crystal & case & theory & remark & result \\
\hline
amorphous SiO2 surface bearing 4.1 OH groups per nm² & reaction O-[C5H13O2Si]* + Mo(NtBu)2(NMe2)2 → O-Mo(NtBu)2(NMe2)* + [C5H13O2Si]NMe2 (Mo(NtBu)2(NMe2)2 = bis(tert-butylimido)bis(dimethylamido)molybdenum) at a full inhibitor layer of trimethoxy(propyl)silane (bound by Si(nPr)(OMe)3 + H* → SiC5H13O2* + CH4O; 2.8 per nm²), at a gas pressure of 10 Pa, in a 1.45 nm² simulation cell & transition-state theory on rev-vdW-DF2//r²SCAN+rVV10 & not checked against measurements; from a constrained structure, not a true saddle; one patch of a glass that a learned potential made; the final products' energy is unknown; the slab has a lower form; with estimated vibrations & log10 of the net rate per site in s⁻¹, ignoring competing reactions (150 °C) -60.9; log10 of the net rate per site in s⁻¹, ignoring competing reactions (250 °C) -50.8; log10 of the net rate per site in s⁻¹, ignoring competing reactions (350 °C) -43.9 \\
β-Si3N4(0001) with 6.0 OH/nm² and 6.0 NH/nm² & reaction O-H* + MoO2Cl2 → O-MoO2Cl* + HCl at a full inhibitor layer of bis(dimethylamino)dimethylsilane (bound by SiMe2(NMe2)2 + H* → SiC4H12N* + C2H7N; 2.0 per nm²), less one molecule per cell,, at a gas pressure of 10 Pa, in a 1.50 nm² simulation cell & transition-state theory on r²SCAN+rVV10 & not checked against measurements; the slab has a lower form; with estimated vibrations & log10 of the net rate per site in s⁻¹, ignoring competing reactions (250 °C) -0.6; log10 of the net rate per site in s⁻¹, ignoring competing reactions (400 °C) -0.5; log10 of the net rate per site in s⁻¹, ignoring competing reactions (550 °C) -0.4 \\